1. bare (001) surface of C54-TiSi₂, Si atom (bonded to H and 3 N) of intact adsorbed SiH(NMe2)3, surface concentration Γ = 0.64 nm⁻²: r2SCAN ΔSCF on r2SCAN+rVV10 geometries (remark: not checked against measurements; the thin slab distorts; the surface is metastable, as it has a lower form) initial-state part of the Si 2p3/2 shift (relative to Si bonded to H and 3 N in gaseous SiH(NMe2)3, after adding the adsorbate-free surface's work function) 1.36 eV